| compound | symmetry | functional | remark | result |
|---|---|---|---|---|
| Gd₂O₅Ti | No. 62 | HSE06 | the magnetic order is undecided | site magnetic moment (max.) 6.89 μB; μ_0M_s 0.00 T; ferromagnetic stabilization energy relative to the lowest competing magnetic order -2 meV per magnetic atom |
| AlO₆Pd₂ | No. 60 | r²SCAN | the magnetic order is undecided | site magnetic moment (max.) 0.26 μB; μ_0M_s 0.13 T; absolute spin polarisation at the Fermi level 88 %; ferromagnetic stabilization energy relative to the lowest competing magnetic order 0.0 meV per magnetic atom |
| As₁₆Co₇O₄₈Pt | No. 12 | r2SCAN+U | the magnetic order is undecided | site magnetic moment (max.) 2.67 μB; μ_0M_s 0.05 T; ferromagnetic stabilization energy relative to the lowest competing magnetic order -5 meV per magnetic atom |
| Cr₂MnO₈ | No. 147 | r2SCAN+U+rVV10 | the magnetic order is undecided | site magnetic moment (max.) 2.52 μB; μ_0M_s 0.25 T; ferromagnetic stabilization energy relative to the lowest competing magnetic order 0.0 meV per magnetic atom |
| Ni₂Pt₃V₄ | No. 71 | r²SCAN | - | site magnetic moment (max.) 1.19 μB; μ_0M_s 0.00 T; absolute spin polarisation at the Fermi level 0.00 %; ferromagnetic stabilization energy relative to the lowest competing magnetic order -28 meV per magnetic atom |
| Cr₂KTe₄ | No. 166 | r2SCAN+rVV10 | - | site magnetic moment (max.) 3.18 μB; μ_0M_s 0.00 T; absolute spin polarisation at the Fermi level 0.00 %; ferromagnetic stabilization energy relative to the lowest competing magnetic order -13 meV per magnetic atom |
| AlFe₆Ge | No. 123 | r²SCAN | - | site magnetic moment (max.) 2.65 μB; μ_0M_s 1.77 T; absolute spin polarisation at the Fermi level 26 %; ferromagnetic stabilization energy relative to the lowest competing magnetic order 115 meV per magnetic atom |
| N₅Sc₄Zr | No. 194 | r²SCAN | - | site magnetic moment (max.) 0.21 μB; μ_0M_s 0.00 T; absolute spin polarisation at the Fermi level 0.00 %; ferromagnetic stabilization energy relative to the lowest competing magnetic order -5 meV per magnetic atom |
| YFe2O5 | P-1 | r2SCAN+U | the magnetic order is undecided | site magnetic moment (max.) 3.67 μB; μ_0M_s 0.00 T; ferromagnetic stabilization energy relative to the lowest competing magnetic order -71 meV per magnetic atom |
| V8MnAl | P4/m | r²SCAN | - | site magnetic moment (max.) 2.67 μB; μ_0M_s 0.00 T; absolute spin polarisation at the Fermi level 0.00 %; ferromagnetic stabilization energy relative to the lowest competing magnetic order -11 meV per magnetic atom |
| Fe3Au2 | I4/mmm | r²SCAN | - | site magnetic moment (max.) 3.11 μB; μ_0M_s 1.43 T; absolute spin polarisation at the Fermi level 36 %; ferromagnetic stabilization energy relative to the lowest competing magnetic order 17 meV per magnetic atom |
| S₁₆Ti₁₅ | No. 8 | r²SCAN | the magnetic order is undecided | site magnetic moment (max.) 0.23 μB; μ_0M_s 0.00 T; absolute spin polarisation at the Fermi level 0.00 %; ferromagnetic stabilization energy relative to the lowest competing magnetic order -2 meV per magnetic atom |